DFT results

## MgFe2 (space group Fd-3m), neutral vacancy on the Mg sublattice (V_Mg), simulation box of 24 atoms
GAM results
density of states N(E) averaged over approximately E_F ± 0.4 eV: 0.962 states/eV per atom
near-E_F spin polarization: -64.34 %
net spin magnetic moment per cell: 42.12 Bohr magnetons
largest local magnetic moment (spin contribution): 2.765 Bohr magnetons

## Hf6ZrC3N4 (space group C2/m), neutral vacancy on the Hf sublattice (V_Hf) (next to 6 C), simulation box of 42 atoms
HSE06 results
density of states N(E) averaged over approximately E_F ± 0.4 eV: 0.170 states/eV per atom

## Zr3O (space group P6322), Co substituting for Zr, 1 in 18
r²SCAN results
density of states N(E) averaged over approximately E_F ± 0.4 eV: 0.640 states/eV per atom
near-E_F spin polarization: 0.18 %
net spin magnetic moment per cell: 1.278 Bohr magnetons
largest local magnetic moment (spin contribution): 1.739 Bohr magnetons

## Ni3In (space group P6_3/mmc), Ca substituting for In (Ca_In), 1 out of 6
r²SCAN results
density of states N(E) averaged over approximately E_F ± 0.4 eV: 0.837 states/eV per atom
net spin magnetic moment per cell: 4.894 Bohr magnetons
largest local magnetic moment (spin contribution): 0.319 Bohr magnetons